First-principles data

* gaseous dmbd, name: 2,3-dimethyl-1,3-butadiene: G0W0@ωB97X-D3(BJ)//ωB97X-D3(BJ) (remark: not checked against measurements) binding energy of occupied level 13 (counted from the highest, with levels of like energy grouped) 21.9 eV, binding energy of occupied level 14 (counted from the highest, with levels of like energy grouped) 22.6 eV, binding energy of occupied level 15 (counted from the highest, with levels of like energy grouped) 24.1 eV, binding energy of occupied level 16 (counted from the highest, with levels of like energy grouped) 26.0 eV
* gaseous Hf(allyl)(NMe2)3, name: (allyl)tris(dimethylamido)hafnium: G0W0@ωB97X-D3(BJ)//ωB97X-D3(BJ) (remark: not checked against measurements) binding energy of occupied level 13 (counted from the highest, with levels of like energy grouped) 14.6 eV, binding energy of occupied level 14 (counted from the highest, with levels of like energy grouped) 15.0 eV, binding energy of occupied level 15 (counted from the highest, with levels of like energy grouped) 15.3 eV, binding energy of occupied level 16 (counted from the highest, with levels of like energy grouped) 15.7 eV, binding energy of occupied level 17 (counted from the highest, with levels of like energy grouped) 16.1 eV, binding energy of occupied level 18 (counted from the highest, with levels of like energy grouped) 18.4 eV
* gaseous PtBr3, name: platinum tribromide: G0W0@ωB97X-D3(BJ)//ωB97X-D3(BJ) (remark: not checked against measurements) binding energy of occupied level 13 (counted from the highest, with levels of like energy grouped) 12.1 eV, binding energy of occupied level 14 (counted from the highest, with levels of like energy grouped) 12.6 eV, binding energy of occupied level 15 (counted from the highest, with levels of like energy grouped) 13.6 eV, binding energy of occupied level 16 (counted from the highest, with levels of like energy grouped) 13.6 eV, binding energy of occupied level 17 (counted from the highest, with levels of like energy grouped) 14.0 eV, binding energy of occupied level 18 (counted from the highest, with levels of like energy grouped) 14.7 eV
* gaseous GeF4(thf), name: tetrafluoro(tetrahydrofuran)germanium: G0W0@ωB97X-D3(BJ)//ωB97X-D3(BJ) binding energy of occupied level 13 (counted from the highest, with levels of like energy grouped) 16.5 eV, binding energy of occupied level 14 (counted from the highest, with levels of like energy grouped) 17.0 eV, binding energy of occupied level 15 (counted from the highest, with levels of like energy grouped) 18.3 eV, binding energy of occupied level 16 (counted from the highest, with levels of like energy grouped) 18.4 eV, binding energy of occupied level 17 (counted from the highest, with levels of like energy grouped) 20.0 eV
* gaseous Mo(C4H6)(CO)4, name: (butadiene)tetracarbonylmolybdenum: G0W0@ωB97X-D3(BJ)//ωB97X-D3(BJ) (remark: not checked against measurements) binding energy of occupied level 13 (counted from the highest, with levels of like energy grouped) 15.7 eV, binding energy of occupied level 14 (counted from the highest, with levels of like energy grouped) 16.0 eV, binding energy of occupied level 15 (counted from the highest, with levels of like energy grouped) 17.3 eV, binding energy of occupied level 16 (counted from the highest, with levels of like energy grouped) 18.2 eV, binding energy of occupied level 17 (counted from the highest, with levels of like energy grouped) 18.4 eV, binding energy of occupied level 18 (counted from the highest, with levels of like energy grouped) 18.9 eV
* gaseous CoCl2(C2H4), name: dichloro(ethylene)cobalt: G0W0@ωB97X-D3(BJ)//ωB97X-D3(BJ) (remark: not checked against measurements) binding energy of occupied level 13 (counted from the highest, with levels of like energy grouped) 13.0 eV, binding energy of occupied level 14 (counted from the highest, with levels of like energy grouped) 13.4 eV, binding energy of occupied level 15 (counted from the highest, with levels of like energy grouped) 13.5 eV, binding energy of occupied level 16 (counted from the highest, with levels of like energy grouped) 14.0 eV, binding energy of occupied level 17 (counted from the highest, with levels of like energy grouped) 14.4 eV, binding energy of occupied level 18 (counted from the highest, with levels of like energy grouped) 14.6 eV
* gaseous TiCp(NMe2)3, name: (cyclopentadienyl)tris(dimethylamido)titanium: G0W0@ωB97X-D3(BJ)//ωB97X-D3(BJ) (remark: not checked against measurements) binding energy of occupied level 13 (counted from the highest, with levels of like energy grouped) 15.2 eV, binding energy of occupied level 14 (counted from the highest, with levels of like energy grouped) 15.5 eV, binding energy of occupied level 15 (counted from the highest, with levels of like energy grouped) 17.4 eV, binding energy of occupied level 16 (counted from the highest, with levels of like energy grouped) 17.8 eV, binding energy of occupied level 17 (counted from the highest, with levels of like energy grouped) 19.4 eV, binding energy of occupied level 18 (counted from the highest, with levels of like energy grouped) 22.3 eV
* gaseous SiMe2(vinyl), name: dimethyl(vinyl)silicon: G0W0@ωB97X-D3(BJ)//ωB97X-D3(BJ) (remark: not checked against measurements) binding energy of occupied level 13 (counted from the highest, with levels of like energy grouped) 22.2 eV, binding energy of occupied level 14 (counted from the highest, with levels of like energy grouped) 22.7 eV, binding energy of occupied level 15 (counted from the highest, with levels of like energy grouped) 24.1 eV
* gaseous YCl2(OiPr), name: dichloro(isopropoxo)yttrium: G0W0@ωB97X-D3(BJ)//ωB97X-D3(BJ) (remark: not checked against measurements) binding energy of occupied level 13 (counted from the highest, with levels of like energy grouped) 22.8 eV, binding energy of occupied level 14 (counted from the highest, with levels of like energy grouped) 23.5 eV, binding energy of occupied level 15 (counted from the highest, with levels of like energy grouped) 23.9 eV, binding energy of occupied level 16 (counted from the highest, with levels of like energy grouped) 24.3 eV, binding energy of occupied level 17 (counted from the highest, with levels of like energy grouped) 29.8 eV, binding energy of occupied level 18 (counted from the highest, with levels of like energy grouped) 33.5 eV
* gaseous Ta(NtBu)(NEt2)2, name: (tert-butylimido)bis(diethylamido)tantalum: G0W0@ωB97X-D3(BJ)//ωB97X-D3(BJ) (remark: not checked against measurements) binding energy of occupied level 13 (counted from the highest, with levels of like energy grouped) 13.4 eV, binding energy of occupied level 14 (counted from the highest, with levels of like energy grouped) 13.5 eV, binding energy of occupied level 15 (counted from the highest, with levels of like energy grouped) 13.8 eV, binding energy of occupied level 16 (counted from the highest, with levels of like energy grouped) 14.0 eV, binding energy of occupied level 17 (counted from the highest, with levels of like energy grouped) 14.5 eV, binding energy of occupied level 18 (counted from the highest, with levels of like energy grouped) 14.7 eV
* gaseous NEt3, name: triethylamine: G0W0@ωB97X-D3(BJ)//ωB97X-D3(BJ) (remark: not checked against measurements) binding energy of occupied level 13 (counted from the highest, with levels of like energy grouped) 20.1 eV, binding energy of occupied level 14 (counted from the highest, with levels of like energy grouped) 21.1 eV, binding energy of occupied level 15 (counted from the highest, with levels of like energy grouped) 22.9 eV, binding energy of occupied level 16 (counted from the highest, with levels of like energy grouped) 24.2 eV, binding energy of occupied level 17 (counted from the highest, with levels of like energy grouped) 28.3 eV
* gaseous Cr(CO)5(NCMe), name: (acetonitrile)pentacarbonylchromium: G0W0@ωB97X-D3(BJ)//ωB97X-D3(BJ) (remark: not checked against measurements) binding energy of occupied level 13 (counted from the highest, with levels of like energy grouped) 18.2 eV, binding energy of occupied level 14 (counted from the highest, with levels of like energy grouped) 18.3 eV, binding energy of occupied level 15 (counted from the highest, with levels of like energy grouped) 19.0 eV, binding energy of occupied level 16 (counted from the highest, with levels of like energy grouped) 25.8 eV, binding energy of occupied level 17 (counted from the highest, with levels of like energy grouped) 29.7 eV, binding energy of occupied level 18 (counted from the highest, with levels of like energy grouped) 33.8 eV
* gaseous Pt(C2H4)(CO)2, name: dicarbonyl(ethylene)platinum: G0W0@ωB97X-D3(BJ)//ωB97X-D3(BJ) (remark: not checked against measurements) binding energy of occupied level 13 (counted from the highest, with levels of like energy grouped) 19.6 eV, binding energy of occupied level 14 (counted from the highest, with levels of like energy grouped) 24.3 eV, binding energy of occupied level 15 (counted from the highest, with levels of like energy grouped) 35.2 eV
* gaseous Ir(CO)(CNMe), name: carbonyl(methyl isocyanide)iridium: G0W0@ωB97X-D3(BJ)//ωB97X-D3(BJ) (remark: not checked against measurements) binding energy of occupied level 13 (counted from the highest, with levels of like energy grouped) 19.1 eV, binding energy of occupied level 14 (counted from the highest, with levels of like energy grouped) 25.6 eV, binding energy of occupied level 15 (counted from the highest, with levels of like energy grouped) 30.5 eV, binding energy of occupied level 16 (counted from the highest, with levels of like energy grouped) 34.1 eV
* gaseous Si(OMe)3(StBu), name: (tert-butanethiolato)trimethoxysilane: G0W0@ωB97X-D3(BJ)//ωB97X-D3(BJ) binding energy of occupied level 13 (counted from the highest, with levels of like energy grouped) 15.2 eV, binding energy of occupied level 14 (counted from the highest, with levels of like energy grouped) 15.4 eV, binding energy of occupied level 15 (counted from the highest, with levels of like energy grouped) 15.7 eV, binding energy of occupied level 16 (counted from the highest, with levels of like energy grouped) 15.9 eV, binding energy of occupied level 17 (counted from the highest, with levels of like energy grouped) 16.5 eV, binding energy of occupied level 18 (counted from the highest, with levels of like energy grouped) 17.6 eV
* gaseous SO2I2, name: diiododioxosulfur: G0W0@ωB97X-D3(BJ)//ωB97X-D3(BJ) (remark: not checked against measurements) binding energy of occupied level 13 (counted from the highest, with levels of like energy grouped) 22.5 eV, binding energy of occupied level 14 (counted from the highest, with levels of like energy grouped) 23.7 eV, binding energy of occupied level 15 (counted from the highest, with levels of like energy grouped) 32.0 eV, binding energy of occupied level 16 (counted from the highest, with levels of like energy grouped) 34.8 eV
* gaseous Si(NMe2)2(OiPr), name: bis(dimethylamido)(isopropoxo)silicon: G0W0@ωB97X-D3(BJ)//ωB97X-D3(BJ) (remark: not checked against measurements) binding energy of occupied level 13 (counted from the highest, with levels of like energy grouped) 15.3 eV, binding energy of occupied level 14 (counted from the highest, with levels of like energy grouped) 15.5 eV, binding energy of occupied level 15 (counted from the highest, with levels of like energy grouped) 16.1 eV, binding energy of occupied level 16 (counted from the highest, with levels of like energy grouped) 16.4 eV, binding energy of occupied level 17 (counted from the highest, with levels of like energy grouped) 17.4 eV, binding energy of occupied level 18 (counted from the highest, with levels of like energy grouped) 19.4 eV
* gaseous SiH3(NHtBu), name: (tert-butylamino)silane: G0W0@ωB97X-D3(BJ)//ωB97X-D3(BJ) binding energy of occupied level 13 (counted from the highest, with levels of like energy grouped) 18.9 eV
* gaseous Ti(NMe2)2, name: bis(dimethylamido)titanium: G0W0@ωB97X-D3(BJ)//ωB97X-D3(BJ) (remark: not checked against measurements) binding energy of occupied level 13 (counted from the highest, with levels of like energy grouped) 19.6 eV, binding energy of occupied level 14 (counted from the highest, with levels of like energy grouped) 22.7 eV, binding energy of occupied level 15 (counted from the highest, with levels of like energy grouped) 26.8 eV
* gaseous NbCl5(CO), name: carbonylpentachloroniobium: G0W0@ωB97X-D3(BJ)//ωB97X-D3(BJ) (remark: not checked against measurements) binding energy of occupied level 13 (counted from the highest, with levels of like energy grouped) 25.5 eV, binding energy of occupied level 14 (counted from the highest, with levels of like energy grouped) 37.1 eV
* gaseous FeBr2(CO)4, name: dibromotetracarbonyliron: G0W0@ωB97X-D3(BJ)//ωB97X-D3(BJ) (remark: not checked against measurements) binding energy of occupied level 13 (counted from the highest, with levels of like energy grouped) 20.7 eV, binding energy of occupied level 14 (counted from the highest, with levels of like energy grouped) 23.1 eV, binding energy of occupied level 15 (counted from the highest, with levels of like energy grouped) 36.5 eV
* gaseous CFI2, name: fluorodiiodomethyl radical: G0W0@ωB97X-D3(BJ)//ωB97X-D3(BJ) (remark: not checked against measurements) binding energy of occupied level 13 (counted from the highest, with levels of like energy grouped) 17.3 eV, binding energy of occupied level 14 (counted from the highest, with levels of like energy grouped) 20.5 eV, binding energy of occupied level 15 (counted from the highest, with levels of like energy grouped) 22.0 eV, binding energy of occupied level 16 (counted from the highest, with levels of like energy grouped) 23.8 eV, binding energy of occupied level 17 (counted from the highest, with levels of like energy grouped) 24.3 eV, binding energy of occupied level 18 (counted from the highest, with levels of like energy grouped) 38.8 eV
* gaseous BMe3(OMe2), name: (dimethyl ether)trimethylboron: G0W0@ωB97X-D3(BJ)//ωB97X-D3(BJ) binding energy of occupied level 13 (counted from the highest, with levels of like energy grouped) 17.6 eV
* gaseous TiCl3(NSi2H6), name: trichloro(disilylamido)titanium: G0W0@ωB97X-D3(BJ)//ωB97X-D3(BJ) (remark: not checked against measurements) binding energy of occupied level 13 (counted from the highest, with levels of like energy grouped) 14.2 eV, binding energy of occupied level 14 (counted from the highest, with levels of like energy grouped) 14.5 eV, binding energy of occupied level 15 (counted from the highest, with levels of like energy grouped) 17.8 eV, binding energy of occupied level 16 (counted from the highest, with levels of like energy grouped) 19.0 eV, binding energy of occupied level 17 (counted from the highest, with levels of like energy grouped) 24.5 eV, binding energy of occupied level 18 (counted from the highest, with levels of like energy grouped) 24.8 eV